Calculated properties

[HSEsol] tetragonal BaMg3Se4 [No. 121]: theoretical least direct gap = 2.49 eV, density = 4.12 g/cm³, energy above competing phases = 114 meV/atom
[r2SCAN meta-GGA] cubic ErP [No. 225]: formation energy = -1.86 eV/atom
[GGA-PBE] cubic HoTl3 [No. 221]: formation energy = -0.20 eV/atom
[r2SCAN meta-GGA] cubic Be2CuPt [No. 225]: density = 10.86 g/cm³, energy above competing phases = 12 meV/atom, cohesive energy = 4.77 eV/atom, states at Fermi level = 0.29 per eV per atom
[r2SCAN meta-GGA] rhombohedral Co2Fe4Mn [No. 166]: density = 8.05 g/cm³, cohesive energy = 4.59 eV/atom, states at Fermi level = 0.512 per eV per atom
[r2SCAN meta-GGA] Ta2NiC2 [I4/mmm]: bulk modulus = 281 GPa
[r2SCAN meta-GGA] orthorhombic Li3NbO4 [No. 74]: magnetic moment = 0.00 μB/atom
[r2SCAN meta-GGA] BaAg2Se2 [P-3m1]: theoretical least direct gap = 1.09 eV
[r2SCAN meta-GGA] rhombohedral Ce3Np2O10 [No. 166]: shear modulus = 74 GPa, Young's modulus = 197 GPa
[GGA-PBE] V2O(PO4) [I41/amd]: formation energy = -2.15 eV/atom
[r2SCAN+rVV10] tetragonal ClCsK [No. 129]: density = 2.23 g/cm³, energy above competing phases = 122 meV/atom, cohesive energy = 2.44 eV/atom, states at Fermi level = 0.56 per eV per atom
[r2SCAN meta-GGA] cubic Li4O8Pt3 [No. 212]: volume = 10.1 Å³/atom
[HSE06 hybrid DFT] hexagonal CsSbZn [No. 194]: theoretical least direct gap = 1.14 eV
[r2SCAN linear response] rhombohedral MgNiO6Tc2 [No. 146], transition: Néel: mean-field Néel temperature by linear response = 706 K, Curie-Weiss temperature by linear response = -859 K, magnon bandwidth by linear response = 185 meV, magnon speed by linear response = 48.0 km/s
[r2SCAN meta-GGA] Mn6RhIrN [Pmmm]: volume = 12.8 Å³/atom
[r2SCAN meta-GGA] monoclinic Be2MnO3 [No. 9]: volume = 8.5 Å³/atom
[r2SCAN meta-GGA] LiLa2BiO6 [P21/c]: mass that the first step gives off as O2 = 1.4 %
[r2SCAN meta-GGA] rhombohedral C2CaMnO6 [No. 148]: theoretical least direct gap = 3.60 eV
[r2SCAN meta-GGA] Th2Au2In [P4/mbm]: magnetic moment = 0.00 μB/atom
[HSE06 hybrid DFT] trigonal O14Pb3Si5Zn [No. 150]: theoretical least direct gap = 4.50 eV, theoretical band gap with spin-orbit coupling = 4.02 eV, density = 5.93 g/cm³, energy above competing phases = 79 meV/atom
[HSE06 hybrid DFT] cubic Rb2GeF6 [Fm-3m]: magnetic moment = 0.00 μB/atom
[r2SCAN meta-GGA] orthorhombic Cu2MgO4Ti [No. 58], spin polarisation off: theoretical least direct gap = 1.21 eV
[r2SCAN+U] tetragonal CrF6Tc [No. 83]: magnetic moment = 0.00 μB/atom
[r2SCAN meta-GGA] cubic Cs3F5Zn [No. 215]: volume = 25.1 Å³/atom